Q: What does r2SCAN with semicore states give for an O atom (bonded to 3 Ga at 1.87 to 1.89 Å) in amorphous indium gallium zinc oxide with an atomic ratio of In:Ga:Zn = 3:1:2 (no defects, quench #7) (remark: such values missed their lab check; a learned potential made the glass)?
A: The quadrupole coupling C_Q of ¹⁷O is 5.33 MHz.

Q: What does ωB97X-D3(BJ) give for the gas-phase silylation reaction Al(N(CH3)2)3 + SiH4 → Al(N(CH3)2)2(SiH3) + HN(CH3)2?
A: The reaction entropy at 298 K and 1 bar is 56.1 J/(mol K) and the zero-point contribution to the reaction enthalpy is 9.3 kJ/mol.